Ga₄Al₃N₇ [R3m] by PET-OMAD-S (machine-learned potential) -> compression modulus 186 GPa
Li2AgGa3O6 [C2/m] by DFT-PBEsol -> average distance from Ag to its 2 nearest neighbors 1.965 angstrom, average distance from Li to its 2 nearest neighbors 1.851 angstrom
CuAu₇Ag₂ [C2] by DFT-r2SCAN -> cell volume per atom 17 Å³/atom
FeNi₂Ge [Fm3̄m] by DFT (LDA) (remark: without LO-TO splitting) -> highest phonon wavenumber at q = 0 (without LO–TO splitting) 234 cm⁻¹
WAu₅ [Cmmm] by r2SCAN+rVV10 -> electronic density of states near the Fermi level (within about 0.2 eV) 0.695 states/eV per atom
K2BaSrI6 [C2/m] by DFT-PBEsol -> compression modulus 13 GPa
RbCsAuBi [Ama2] by DFT-PBEsol -> formation enthalpy -0.4 eV/atom
AlAs [P4₂/mnm] by WC -> calculated energy band gap 1.3 eV [experimental value: AlAs (phase not stated): band gap = 2.23 eV (indirect, Gamma-X)]
Hf2GeC [P4/mmm] by DFT-r2SCAN -> cell volume per atom 16 Å³/atom
RbIn₄ [I4/mmm] by DFT-r2SCAN (remark: without LO-TO splitting) -> highest phonon wavenumber at q = 0 (without LO–TO splitting) 151 cm⁻¹
Sc4InN5 [Immm] by PET-OMAD-S (machine-learned potential) (remark: without LO-TO splitting) -> highest phonon wavenumber at q = 0 (without LO–TO splitting) 625 cm⁻¹
AgZnPO₄ [I4̄], (001) plane strained biaxially by +1.6% by r2SCAN+D3(BJ) -> calculated lowest direct bandgap 2.814 eV
Sn₂MoS₂Se₄ [P3̄m1] by DFT-HSE06 -> calculated energy band gap 0.0 eV
ordered Sc₀.₂₅Al₀.₇₅N [Amm2], (010) plane strained biaxially by +2% by GW (G0W0 from HSE06) -> calculated lowest direct bandgap 4.781 eV
Hf₂Nb₃N₄ [P3̄m1] by SevenNet-0 (machine-learned potential) -> stiffness matrix element C44 73.78 GPa, Poisson's ratio from the Hill-averaged bulk and shear moduli 0.385, longitudinal sound velocity v_l (polycrystalline) 5.555 km s⁻¹, transverse acoustic velocity v_T in polycrystalline form 2.401 km s⁻¹, θ_D from elastic constants 350.5 K
AgGa [R-3m] by DFT-PBEsol -> calculated energy band gap 0.0 eV